Simulation summary

1. MgCdHgTe3 (P3m1): PBEsol+D3(BJ) minimum optical phonon frequency ω_min at the Γ point (imaginary modes negative) 20.00 cm^-1
2. Re2GaCsO6 (P4/mmm): MACE-MPA-0 (machine-learned potential) volume 13.8 Å^3/atom
3. disilicon dinitride oxide (Cmc2_1), ε_biax = +2.4% in the (010) plane, all other strains zero: DFT-PBEsol (remark: without LO-TO splitting) highest Γ-point phonon frequency 1009 cm^-1
4. CoPdNi2Ge4 (Pm): DFT-PBEsol cell parameter a 5.470 Å, length of lattice vector b 3.367 Å, unit-cell parameter c 5.926 Å, theoretical density 8.723 g/cm3, mean NN distance 2.348 Å, conventional unit-cell parameter β 90.32 °
5. thortveitite-type scandium pyrosilicate, -1% biaxial strain parallel to (001): PET-OMat-S+D3(BJ) (machine-learned potential) strain energy per atom 1.651 meV atom⁻¹, average in-plane normal stress (+ tensile, − compressive) -2.298 GPa
6. rubidium trifluorocadmate (Pm-3m), using the RbZnF3 cell parameters: DFT-PBEsol mean NN distance 2.222 Å, avg. NN distance at the Cd site (6 neighbors) 2.052 Å
7. HgSrPBr (Pmm2), +2% [010] uniaxial strain: PBE+D3(BJ) (remark: doubtful) total (electronic + ionic) dielectric constant 13.0
8. Al2LuYO6 (I-42m): DFT-PBE (remark: doubtful: it includes the strain energy of another functional's geometry) heat of formation -3.20 eV per atom
9. Ti4CN3 (Pmmm): PET-MAD-S 1.6 (machine-learned potential) arithmetic mean of the Voigt and Reuss shear moduli 164.3 GPa, Young's modulus E in the Hill approximation 404.9 GPa, Poisson's ratio (Hill) 0.232, longitudinal wave speed c_L in a polycrystal 9.480 km s⁻¹, transverse sound velocity v_t of the polycrystalline aggregate 5.599 km s⁻¹, Debye temperature from elastic constants 865.3 K
10. NbVO4 (Cmmm): DFT-PBEsol magnetic moment 0.31 μB per atom
11. rock-salt strontium monoselenide (Fm-3m), -1.2% [001] uniaxial strain: DFT-PBEsol theoretical density 4.696 g/cm3, mean NN distance 3.061 Å, min. Sr–1NN distance 3.061 Å, longest Sr–neighbour distance in the first coordination sphere 3.102 Å, average lateral strain 0.148 %; vs experiment: unstrained SrSe (Fm-3m): density 4.544 g/cm³
12. Zn2SSe (P-4m2), -1% uniaxial strain along [100]: HSE06@PBE calculated smallest direct gap 2.708 eV